First-principles data

[DFT-LDA] ScIrCoIn [F-43m], (110) surface, 8.9 Å film: work function = 4.47 eV